r2SCAN predicts that SiGe in Pmma has a d$_{max}$ from Si to its first coordination shell of 2.401 angstrom.